At the scalar-relativistic MP2 level, a single gas-phase pair of neutral N and Tl atoms (lowest electronic state found, head-on collision, by centre-of-mass energy) (remark: not checked against measurements) shows an internuclear separation at closest approach for E = 300 eV of 0.693 angstrom, an internuclear separation at closest approach for E = 1000 eV of 0.4833 angstrom and an internuclear separation at closest approach for E = 3000 eV of 0.3229 angstrom.
According to scalar-relativistic LDA, a single gas-phase pair of neutral S and Pd atoms (lowest electronic state found, head-on collision, by centre-of-mass energy) (remark: not checked against measurements) has an internuclear separation at closest approach for E = 1 eV of 1.591 angstrom, an internuclear separation at closest approach for E = 3 eV of 1.536 angstrom, an internuclear separation at closest approach for E = 10 eV of 1.409 angstrom, an internuclear separation at closest approach for E = 30 eV of 1.229 angstrom, an internuclear separation at closest approach for E = 100 eV of 0.998 angstrom and an internuclear separation at closest approach for E = 300 eV of 0.786 angstrom.
At the scalar-relativistic Hartree-Fock level, a single gas-phase pair of neutral Fe and Hf atoms (lowest electronic state found, head-on collision, by centre-of-mass energy) (remark: not checked against measurements) shows an internuclear separation at closest approach for E = 300 eV of 0.837 angstrom, an internuclear separation at closest approach for E = 1000 eV of 0.633 angstrom and an internuclear separation at closest approach for E = 3000 eV of 0.4584 angstrom.
At the scalar-relativistic r2SCAN level, a single gas-phase pair of neutral Zn and Sr atoms (lowest electronic state found, head-on collision, by centre-of-mass energy) (remark: not checked against measurements) shows an internuclear separation at closest approach for E = 1000 eV of 0.605 angstrom and an internuclear separation at closest approach for E = 3000 eV of 0.4214 angstrom.
According to scalar-relativistic ωB97M-V, a single gas-phase pair of neutral Ga and Hf atoms (lowest electronic state found, head-on collision, by centre-of-mass energy) (remark: not checked against measurements; lacks spin-orbit coupling, which matters here) has an internuclear separation at closest approach for E = 1 eV of 2.033 angstrom, an internuclear separation at closest approach for E = 3 eV of 1.894 angstrom, an internuclear separation at closest approach for E = 10 eV of 1.649 angstrom, an internuclear separation at closest approach for E = 30 eV of 1.392 angstrom and an internuclear separation at closest approach for E = 100 eV of 1.114 angstrom.
According to scalar-relativistic LDA, a single gas-phase pair of neutral Ti and Sb atoms (lowest electronic state found, head-on collision, by centre-of-mass energy) (remark: not checked against measurements) has an internuclear separation at closest approach for E = 1 eV of 1.864 angstrom, an internuclear separation at closest approach for E = 3 eV of 1.792 angstrom, an internuclear separation at closest approach for E = 10 eV of 1.627 angstrom, an internuclear separation at closest approach for E = 30 eV of 1.399 angstrom, an internuclear separation at closest approach for E = 100 eV of 1.120 angstrom and an internuclear separation at closest approach for E = 300 eV of 0.850 angstrom.
At the scalar-relativistic LDA level, a single gas-phase pair of neutral Ba and Pt atoms (lowest electronic state found, head-on collision, by centre-of-mass energy) (remark: not checked against measurements; lacks spin-orbit coupling, which matters here) shows an internuclear separation at closest approach for E = 1 eV of 1.816 angstrom, an internuclear separation at closest approach for E = 3 eV of 1.768 angstrom, an internuclear separation at closest approach for E = 10 eV of 1.657 angstrom, an internuclear separation at closest approach for E = 30 eV of 1.488 angstrom and an internuclear separation at closest approach for E = 100 eV of 1.251 angstrom.
At the scalar-relativistic PBE0 level, an isolated pair of neutral Pd and Sn atoms (lowest electronic state found, head-on collision, by centre-of-mass energy) (remark: not checked against measurements) shows an internuclear separation at closest approach for E = 1000 eV of 0.712 angstrom and an internuclear separation at closest approach for E = 3000 eV of 0.515 angstrom.
According to scalar-relativistic MP2, an isolated pair of neutral Zn and Xe atoms (lowest electronic state found, head-on collision, by centre-of-mass energy) (remark: not checked against measurements) has an internuclear separation at closest approach for E = 1000 eV of 0.650 angstrom and an internuclear separation at closest approach for E = 3000 eV of 0.4619 angstrom.
At the scalar-relativistic PBE0 level, a single gas-phase pair of neutral K and Se atoms (lowest electronic state found, head-on collision, by centre-of-mass energy) (remark: not checked against measurements) shows an internuclear separation at closest approach for E = 1000 eV of 0.531 angstrom and an internuclear separation at closest approach for E = 3000 eV of 0.3601 angstrom.
At the scalar-relativistic Hartree-Fock level, an isolated pair of neutral Ru and Os atoms (lowest electronic state found, head-on collision, by centre-of-mass energy) (remark: not checked against measurements) shows an internuclear separation at closest approach for E = 300 eV of 0.953 angstrom, an internuclear separation at closest approach for E = 1000 eV of 0.726 angstrom and an internuclear separation at closest approach for E = 3000 eV of 0.533 angstrom.
At the scalar-relativistic MP2 level, a single gas-phase pair of neutral O and Xe atoms (lowest electronic state found, head-on collision, by centre-of-mass energy) (remark: not checked against measurements) shows an internuclear separation at closest approach for E = 1 eV of 1.666 angstrom, an internuclear separation at closest approach for E = 3 eV of 1.540 angstrom, an internuclear separation at closest approach for E = 10 eV of 1.359 angstrom, an internuclear separation at closest approach for E = 30 eV of 1.169 angstrom, an internuclear separation at closest approach for E = 100 eV of 0.937 angstrom and an internuclear separation at closest approach for E = 300 eV of 0.702 angstrom.